First-principles data

Crystal, Symmetry, System, Method, Remark, Migration energy Em within the (001) plane excluding ZPE [eV], Activation energy for migration in the (001) plane including r2SCAN zero-point energy [eV]
Ru2Al3, I4/mmm, O migration by the interstitial mechanism, RPBE on rescaled r2SCAN geometries, not checked against measurements, 0.42, 0.38
TiAl3, I4/mmm, B migration by the interstitial mechanism, r2SCAN+rVV10 on rescaled r2SCAN geometries, not checked against measurements, 1.46, 1.44
NbAl3 intermetallic, "I4/mmm, no. 139", O interstitial migration, r2SCAN+rVV10 on rescaled r2SCAN geometries, not checked against measurements, 0.56, 0.58
tungsten carbide W2C, "P-31m, no. 162", H interstitial migration, PBEsol on rescaled r2SCAN geometries, not checked against measurements; reaching this path from the most stable site may cost more, 0.45, 0.54